transition-state theory on optB88-vdW//r²SCAN+rVV10 predicts that bis(ethylcyclopentadienyl)ruthenium adsorbed on a full inhibitor layer of aniline (bound by aniline + OH* → C6H6N* + H2O; 4.6 per nm²), less one molecule per cell, on hydroxyl-covered (-111) face of monoclinic-phase HfO2 with 2.3 singly coordinated and 2.3 bridging OH species per nm² (cell footprint 1.31 nm²) (remark: not checked against measurements; with estimated vibrations) has a Arrhenius activation energy of molecular desorption (250 °C) of 0.91 eV, a log10 of the rate constant of molecular desorption in s⁻¹ (150 °C) of 7.3, a log10 of the rate constant of molecular desorption in s⁻¹ (250 °C) of 9.4 and a log10 of the rate constant of molecular desorption in s⁻¹ (350 °C) of 10.8.

transition-state theory on r²SCAN+rVV10 predicts that trimethylaluminium adsorbed on disordered RuO2 layer on Ru(0001), with 3.8 OH per nm² (a model of ruthenium's native oxide) (1.57 nm² cell, gas at 10 Pa) (remark: not checked against measurements; a lower, reacted state exists; includes a change of the surface's moments; includes a rearrangement of the surface; one patch of a glass that a learned potential made) has a log10 of the equilibrium fractional coverage by the intact molecule, ignoring reactions (250 °C) of 0.0.

r²SCAN+rVV10 gives tricarbonyl(trimethylenemethane)ruthenium adsorbed on a full inhibitor layer of (dimethylamino)trimethylsilane (bound by SiMe3(NMe2) → SiC5H14N* + H*; 2.7 per nm²), less one molecule per cell, on bare CoSi2(111) with the surface stacking sequence Si/Co/Si (cell footprint 1.10 nm²) (remark: not checked against measurements) a molecular adsorption energy (negative if bound) of -0.70 eV.

transition-state theory on rev-vdW-DF2//r²SCAN+rVV10 predicts that MoCl5 adsorbed on a full inhibitor layer of iodoethane (bound by EtI → C2H5* + I*; 2.6 per nm²), less one molecule per cell, on clean (110) facet of Mo (in-plane cell area 1.54 nm², pressure of the gas 10 Pa) (remark: not checked against measurements; the inhibitors move aside, over an unknown barrier; with estimated vibrations) has a log10 of the equilibrium fractional coverage by the intact molecule, ignoring reactions (400 °C) of 0.0.

HSE06-D3(BJ)//r²SCAN+rVV10 gives the reaction Ru(tmm)(CO)3 → Ru(tmm)(CO)2* + CO (Ru(tmm)(CO)3 = tricarbonyl(trimethylenemethane)ruthenium) at a full inhibitor layer of phenylphosphonic acid (bound by PhPO3H2 + OH* → PC6H6O3* + H2O; 3.4 per nm²) on amorphous SiO2 with 4.1 OH per nm² (1.45 nm² cell) (remark: not checked against measurements; from a constrained structure, not a true saddle; one patch of a glass that a learned potential made; the slab has a lower form) a transition-state energy (relative to the separated reactants) of 5.93 eV, an activation barrier (from the adsorbed state) of 6.53 eV and a shift of the transition-state energy by the inhibitor (inhibited less uninhibited surface, each at its best site) of 4.99 eV.

transition-state theory on r²SCAN+rVV10 gives the reaction [C4H9S]* + Ru(EtCp)2 → EtCp* + [C4H9S]Ru(EtCp) (Ru(EtCp)2 = bis(ethylcyclopentadienyl)ruthenium) at a full inhibitor layer of butanethiol (bound by BuSH → C4H9S* + ½ H2; 6.1 per nm²) on clean (110) facet of W (in-plane cell area 1.48 nm², pressure of the gas 10 Pa) (remark: not checked against measurements; an inhibitor lifts off the surface, over an unknown barrier; from a constrained structure, not a true saddle; its electronic state is in doubt; with estimated vibrations) a log10 of the prefactor of the reaction from the adsorbed state in s⁻¹ (250 °C) of 12.6 and a log10 of the rate constant of the reaction from the adsorbed state in s⁻¹ (250 °C) of -63.2.

transition-state theory on r²SCAN+rVV10 gives HfCl4 adsorbed on a full inhibitor layer of FC6H4NH2 (bound by FC6H4NH2 → C6H5NF* + ½ H2; 5.4 per nm²), less one molecule per cell, on clean (111) facet of Cu (cell footprint 1.48 nm²) (remark: not checked against measurements; with estimated vibrations) a Arrhenius activation energy of molecular desorption (250 °C) of 0.42 eV, a log10 of the prefactor of molecular desorption in s⁻¹ (250 °C) of 16.8, a log10 of the rate constant of molecular desorption in s⁻¹ (150 °C) of 11.9 and a log10 of the rate constant of molecular desorption in s⁻¹ (250 °C) of 12.8.

r²SCAN+rVV10 predicts that the reaction Hf(NMe2)4 → C8H23HfN4* + H* (by C-H scission; Hf(NMe2)4 = tetrakis(dimethylamido)hafnium) at a full inhibitor layer of p-toluidine (bound by toluidine → C7H8N* + ½ H2; 1.9 per nm²) on clean (0001) facet of Ru (cell footprint 1.57 nm²) (remark: not checked against measurements; an unconfirmed saddle) has a transition-state energy (relative to the separated reactants) of 0.56 eV, an activation barrier (from the adsorbed state) of 1.44 eV and a shift of the transition-state energy by the inhibitor (inhibited less uninhibited surface, each at its best site) of 4.14 eV.

rev-vdW-DF2//r²SCAN+rVV10 predicts that the reaction MoO2Br* + H2 → MoHOBr(OH)* on amorphous TiO2 with 4.1 OH per nm², carrying the product of O-H* + MoO2Br2 → O-MoO2Br* + HBr (1.46 nm² cell) (remark: not checked against measurements; one patch of a glass that a learned potential made; the precursor's own reaction is doubtful) has an activation barrier (from the adsorbed state) of 1.56 eV, a transition-state energy (relative to the separated reactants) of 1.48 eV and a reaction energy (from the separated reactants to the adsorbed products) of 0.09 eV.

transition-state theory on rev-vdW-DF2//r²SCAN+rVV10 predicts that MoO2Cl2 adsorbed on a full inhibitor layer of 1,3-diisopropylimidazol-2-ylidene (bound by IiPr → C9H15N2* + ½ H2; 1.7 per nm²) on pristine TiN(100) (in-plane cell area 1.78 nm², pressure of the gas 10 Pa) (remark: not checked against measurements; its electronic state is in doubt; with estimated vibrations) has a log10 of the equilibrium fractional coverage by the intact molecule, ignoring reactions (400 °C) of 0.0.

transition-state theory on optB88-vdW//r²SCAN+rVV10 gives bis(acetylacetonato)dioxomolybdenum adsorbed on a full inhibitor layer of (dimethylamino)trimethylsilane (bound by SiMe3(NMe2) + H* → SiC3H9* + C2H7N; 2.7 per nm²), less one molecule per cell, on amorphous Al2O3 with 7.2×10¹⁴ OH/cm² (in-plane cell area 1.11 nm², pressure of the gas 10 Pa) (remark: not checked against measurements; crowded by its periodic images; one patch of a glass that a learned potential made; the slab has a lower form; with estimated vibrations) a log10 of the equilibrium fractional coverage by the intact molecule, ignoring reactions (250 °C) of -0.1.

HSE06-D3(BJ)//r²SCAN+rVV10 predicts that the reaction N-H* + HfCp(NMe2)3 → N-Hf(NMe2)3* + CpH (HfCp(NMe2)3 = (cyclopentadienyl)tris(dimethylamido)hafnium) on amorphous Si3N4 surface with 4.3 NH2 nm⁻² and 4.3 NH nm⁻² (cell footprint 1.16 nm²) (remark: r2SCAN+rVV10 missed its lab check on barriers; crowded by its periodic images; its edge-sharing tetrahedra may be unusually reactive; one patch of a glass that a learned potential made; the slab has a lower form) has a transition-state energy (relative to the separated reactants) of 0.05 eV.

transition-state theory on r²SCAN+rVV10 predicts that the reaction Ru(tmm)(CO)3 → Ru(tmm)(CO)2* + CO (Ru(tmm)(CO)3 = tricarbonyl(trimethylenemethane)ruthenium) on Si(100)-(2×1), with one Cl on each dimer atom (1.18 nm² cell, gas at 10 Pa) (remark: this method missed its lab check on sticking probabilities) has a Arrhenius activation energy of the reaction from the adsorbed state (250 °C) of 1.87 eV, a log10 of the prefactor of the reaction from the adsorbed state in s⁻¹ (250 °C) of 13.9, a log10 of the rate constant of the reaction from the adsorbed state in s⁻¹ (250 °C) of -4.0, a log10 of the reverse rate constant in s⁻¹ (250 °C) of 8.4 and a log10 of the reaction probability per collision (250 °C) of -18.3.

RPBE//r²SCAN+rVV10 predicts that the reaction hexyne → C6H9* + H* (by C-H scission, with the H going to the surface's N; hexyne = 3-hexyne) on distorted bare cubic TaN(100) surface (cell footprint 1.54 nm²) (remark: r2SCAN+rVV10 missed its lab check on barriers; a structure isn't fully relaxed; its electronic state is in doubt; the ideal slab's distortion is peculiar to this cell) has an activation barrier (from the adsorbed state) of 1.82 eV and a transition-state energy (relative to the separated reactants) of 0.88 eV.

transition-state theory on optB88-vdW//r²SCAN+rVV10 predicts that bis(tert-butylimido)bis(dimethylamido)molybdenum adsorbed on wurtzite CoO(0001) with 5.7 bridging OH per nm² (a model of cobalt's native oxide) (1.40 nm² cell, gas at 10 Pa) (remark: not checked against measurements; this method nearly closes the oxide's gap) has a log10 of the equilibrium fractional coverage by the intact molecule, ignoring reactions (250 °C) of -2.7.

transition-state theory on HSE06-D3(BJ)//r²SCAN+rVV10 predicts that MoO2Cl2 adsorbed on GaN(0001) with θ(OH) = 0.75 and θ(H2O) = 0.25 per top-layer Ga atom (cell footprint 1.05 nm²) (remark: not checked against measurements; includes a rearrangement of the surface; the polar slab has an unscreened field; the slab has a lower form) has a Arrhenius activation energy of molecular desorption (250 °C) of 1.58 eV, a log10 of the rate constant of molecular desorption in s⁻¹ (150 °C) of 0.8, a log10 of the rate constant of molecular desorption in s⁻¹ (250 °C) of 4.4, a log10 of the rate constant of molecular desorption in s⁻¹ (350 °C) of 6.8 and a log10 of the rate constant of molecular desorption in s⁻¹ (450 °C) of 8.6.

rev-vdW-DF2//r²SCAN+rVV10 gives MoOCl4 adsorbed on germanium (100) surface, 2×1 dimer reconstruction, with one hydrogen atom on each dimer atom (cell footprint 1.28 nm²) (remark: not checked against measurements; an electron probably moves on adsorption) a molecular adsorption energy (negative if bound) of -0.92 eV.

transition-state theory on rev-vdW-DF2//r²SCAN+rVV10 gives the reaction MoCl5 → MoCl4* + Cl* at a full inhibitor layer of aniline (bound by aniline → aniline*; 1.3 per nm²), less one molecule per cell, on clean (111) facet of Ir (in-plane cell area 1.59 nm², pressure of the gas 10 Pa) (remark: not checked against measurements; with estimated vibrations) a Arrhenius activation energy of the reaction from the adsorbed state (400 °C) of 0.39 eV, a log10 of the rate constant of the reaction from the adsorbed state in s⁻¹ (400 °C) of 10.3, a log10 of the reverse rate constant in s⁻¹ (400 °C) of 10.3 and a log10 of the forward rate per site in s⁻¹, ignoring the reverse reaction (400 °C) of 4.1.

optB88-vdW//r²SCAN+rVV10 gives the reaction Hf(NMe2)4 → C8H23HfN4* + H* (by C-H scission; Hf(NMe2)4 = tetrakis(dimethylamido)hafnium) at a full inhibitor layer of butylphosphonic acid (bound by BuPO3H2 → PC4H10O3* + H*; 3.8 per nm²) on clean TiSi2(001) with the C54 structure (cell footprint 1.57 nm²) (remark: not checked against measurements; an unconfirmed saddle; the slab has a lower form) an activation barrier (from the adsorbed state) of 1.64 eV.